First-principles data

Q: What does rev-vdW-DF2//r2SCAN+rVV10 give for the reaction Cl* + MoO2Cl2 → MoO2Cl3* (bound by one of its O in the place of that Cl) on chlorinated m-HfO2(-111) (2.3 terminal Cl/nm², 6.9 bridging Cl/nm²) (1.31 nm² cell) (remark: r2SCAN+rVV10 missed its lab check on barriers; includes the strain of a crowded layer)?
A: The activation barrier (from the adsorbed state) is 0.66 eV and the transition-state energy (relative to the separated reactants) is 0.28 eV.

Q: What does rev-vdW-DF2//r2SCAN+rVV10 give for the reaction RuCp2 → C10H9Ru* + H* (by C-H scission, on the surface's metal atoms; RuCp2 = bis(cyclopentadienyl)ruthenium) on 0.50 ML O/Mo(110) in the (2×1) phase (3-fold hollow sites) (1.12 nm² cell) (remark: r2SCAN+rVV10 missed its lab check on barriers)?
A: The activation barrier (from the adsorbed state) is 0.78 eV and the transition-state energy (relative to the separated reactants) is 0.11 eV.

Q: What does RPBE//r2SCAN+rVV10 give for the reaction N-H* + HfCp(NMe2)3 → N-Hf(NMe2)3* + CpH (HfCp(NMe2)3 = (cyclopentadienyl)tris(dimethylamido)hafnium) on NH-functionalized TiN(111) with all sites of the next N plane taken by NH (0.93 nm² cell) (remark: r2SCAN+rVV10 missed its lab check on barriers; crowded by its periodic images)?
A: The activation barrier (from the adsorbed state) is 2.81 eV and the transition-state energy (relative to the separated reactants) is 3.50 eV.

Q: What does r2SCAN+rVV10 give for the reaction Hf(NEtMe)4 → Hf(NEtMe)3* + NEtMe* (Hf(NEtMe)4 = tetrakis(ethylmethylamido)hafnium) on clean distorted cubic-phase TaN(100) (1.54 nm² cell) (remark: this method missed its lab check on barriers; a structure isn't fully relaxed; an approximate top, which may be no true saddle; the ideal slab's distortion is peculiar to this cell)?
A: The activation barrier (from the adsorbed state) is 0.41 eV and the transition-state energy (relative to the separated reactants) is -3.46 eV.

Task: estimate the rev-vdW-DF2//r2SCAN+rVV10 result for the reaction Hf(NMe2)4 → C8H23HfN4* + H* (by C-H scission; Hf(NMe2)4 = tetrakis(dimethylamido)hafnium) at a full inhibitor layer of aniline (bound by aniline → C6H6N* + ½ H2; 3.3 per nm²) on Ru (10-10), bare (0.92 nm² cell) (remark: not checked against measurements; an unconfirmed saddle; crowded by its periodic images; its electronic state is in doubt; r2SCAN+rVV10's magnetism here may be an artefact; the inhibitors move aside, over an unknown barrier).
Answer: activation barrier (from the adsorbed state) 1.96 eV

Q: What does ωB97M-V//r2SCAN+rVV10 give for the reaction C4H7O2* + H2 → nPrCOOH + H* at a full inhibitor layer of butanoic acid (bound by nPrCOOH + OH* → C4H7O2* + H2O; 0.7 per nm²) on methyl-terminated amorphous SiO2 with residual OH (2.8 Si-CH3 and 1.4 OH per nm²), a model of SiOCH (1.45 nm² cell) (remark: r2SCAN+rVV10 missed its lab check on layers' densities and losses; one patch of a glass that a learned potential made; the slab may have a lower form)?
A: The activation barrier (from the adsorbed state) is 1.70 eV, the transition-state energy (relative to the separated reactants) is 1.59 eV, the reaction energy (from the separated reactants to the adsorbed products) is 0.57 eV, the reaction energy (from the separated reactants to the separated products) is 1.23 eV and the desorption energy of the gaseous product is 0.67 eV.

Task: estimate the ωB97M-V//r2SCAN+rVV10 result for the reaction N-H* + Ir(MeCp)(chd) → N-Ir(MeCp)(chd·H)* (Ir(MeCp)(chd) = (1,3-cyclohexadiene)(methylcyclopentadienyl)iridium) on a-Si3N4 with 4.3 NH2/nm² and 4.3 NH/nm² (1.16 nm² cell) (remark: r2SCAN+rVV10 missed its lab check on barriers; its edge-sharing tetrahedra may be unusually reactive; one patch of a glass that a learned potential made; the saddle may be that of another motion; the slab has a lower form).
Answer: activation barrier (from the adsorbed state) 2.28 eV and transition-state energy (relative to the separated reactants) 1.21 eV

Q: What does rev-vdW-DF2//r2SCAN+rVV10 give for the reaction Mo(NMe2)4 → C8H23MoN4* + H* (by C-H scission; Mo(NMe2)4 = tetrakis(dimethylamido)molybdenum) at a full inhibitor layer of aniline (bound by aniline → C6H6N* + ½ H2; 2.7 per nm²), less one molecule per cell, on W (110), bare (1.48 nm² cell) (remark: not checked against measurements; an unconfirmed saddle; its electronic state is in doubt)?
A: The activation barrier (from the adsorbed state) is 0.64 eV.

Task: estimate the HSE06-D3(BJ)//r2SCAN+rVV10 result for the reaction Si-H* + MoO2Cl2 → Si-Cl* + MoHO2Cl on dimerized (100) face of Si0.5Ge0.5 (2×1 reconstruction, every dimer atom singly H-terminated) (1.22 nm² cell) (remark: r2SCAN+rVV10 missed its lab check on barriers; one random arrangement of the alloy).
Answer: activation barrier (from the adsorbed state) 0.91 eV and transition-state energy (relative to the separated reactants) 0.24 eV

Q: What does rev-vdW-DF2//r2SCAN+rVV10 give for the reaction O-H* + Ru(dmbd)(CO)3 → O-Ru(CO)3(dmbd·H)* (Ru(dmbd)(CO)3 = tricarbonyl(2,3-dimethylbutadiene)ruthenium) on hydroxylated wurtzite ZnO(0001) (5.6 bridging OH/nm²) (1.08 nm² cell) (remark: r2SCAN+rVV10 missed its lab check on barriers; a lower path may exist; a lower, reacted state exists; the polar slab has an unscreened field)?
A: The activation barrier (from the adsorbed state) is 1.68 eV.

Task: estimate the r2SCAN+rVV10 result for the reaction MoCl5 → MoCl4* + Cl* at a full inhibitor layer of butanal (bound by butanal → C4H7O* + ½ H2; 5.4 per nm²) on Pt (111), bare (1.67 nm² cell) (remark: not checked against measurements; the adsorbed precursor is ionized, so this holds only at about one per cell; the inhibitors move aside, over an unknown barrier; the reference layer relaxed to a lower form).
Answer: activation barrier (from the adsorbed state) 1.35 eV

Q: What does optB88-vdW//r2SCAN+rVV10 give for the reaction Ru(EtCp)2 → C14H17Ru* + H* (by C-H scission; Ru(EtCp)2 = bis(ethylcyclopentadienyl)ruthenium) at a full inhibitor layer of (dimethylamino)trimethylsilane (bound by SiMe3(NMe2) → SiC5H14N* + ½ H2; 2.0 per nm²), less one molecule per cell, on bare Rh(111) (0.99 nm² cell) (remark: not checked against measurements; crowded by its periodic images; its electronic state is in doubt; r2SCAN+rVV10's magnetism here may be an artefact)?
A: The activation barrier (from the adsorbed state) is 0.87 eV.

Q: What does HSE06-D3(BJ)//r2SCAN+rVV10 give for the reaction Ru(PhEt)(Et-chd) → Ru(PhEt)* + Et-chd (with further changes of bonds; Ru(PhEt)(Et-chd) = (1-ethyl-1,4-cyclohexadiene)(ethylbenzene)ruthenium) on 4H-SiC(0001), with one OH on each top Si atom (0.98 nm² cell) (remark: r2SCAN+rVV10 missed its lab check on barriers; a lower path may exist; crowded by its periodic images; from a constrained structure, not a true saddle; on the hexagonally stacked one of this polytype's two terraces)?
A: The activation barrier (from the adsorbed state) is 2.75 eV.

Q: What does r2SCAN+rVV10 give for the reaction Ru(EtCp)* + H2 → RuH(EtCp)* + H* (with that H on an atom that held the fragment) on amorphous MoO3 with 4.1 OH per nm² (a model of molybdenum's native oxide), carrying the product of O-H* + Ru(EtCp)(NC4H4) → O-Ru(EtCp)* + pyrrole (1.46 nm² cell) (remark: not checked against measurements; from a constrained structure, not a true saddle; one patch of a glass that a learned potential made; the precursor's own reaction is doubtful)?
A: The activation barrier (from the adsorbed state) is 0.73 eV and the transition-state energy (relative to the separated reactants) is 0.64 eV.

Q: What does HSE06-D3(BJ)//r2SCAN+rVV10 give for the reaction Mo(C6H6)* + H2 → Mo(H2)* + C6H6 (with the co-reactant's H-H bond parted) on AlN(0001), with NH2 on three in four of the top Al atoms and NH3 on the rest, carrying the product of Mo(C6H6)2 → Mo(C6H6)* + C6H6 (1.00 nm² cell) (remark: not checked against measurements; a lower path may exist; from a constrained structure, not a true saddle; its electronic state is in doubt; the polar slab has an unscreened field; the precursor's own reaction is doubtful)?
A: The activation barrier (from the adsorbed state) is 0.96 eV and the transition-state energy (relative to the separated reactants) is 0.89 eV.

Q: What does r2SCAN+rVV10 give for the reaction C5H13O2Si* + H2O → C5H14O3Si + H* at a full inhibitor layer of trimethoxy(propyl)silane (bound by Si(nPr)(OMe)3 + H* → SiC5H13O2* + CH4O; 2.0 per nm²) on amorphous WO3 with 4.1 × 10¹⁴ OH/cm² (model of W native oxide) (1.46 nm² cell) (remark: this method missed its lab check on layers' densities and losses; one patch of a glass that a learned potential made)?
A: The activation barrier (from the adsorbed state) is 0.91 eV, the transition-state energy (relative to the separated reactants) is 0.53 eV, the reaction energy (from the separated reactants to the adsorbed products) is -0.25 eV, the reaction energy (from the separated reactants to the separated products) is 0.92 eV and the desorption energy of the gaseous product is 1.17 eV.